First-principles data

With r²SCAN, we obtain for ZnAl4As4Se (R3m) a volumetric mass density of 4.01 g/cc, a formation energy ΔEcp relative to the most competing phases of 4 meV/atom and a cohesive energy (E_coh) of 3.65 eV per atom.
Calculations on Y2ZrC2 (P-3m1) with r²SCAN+rVV10 yield a volumetric mass density of 5.24 g/cc, a formation energy ΔEcp relative to the most competing phases of 33 meV/atom, a cohesive energy (E_coh) of 6.65 eV per atom and a DOS(EF) of 0.25 per eV per atom.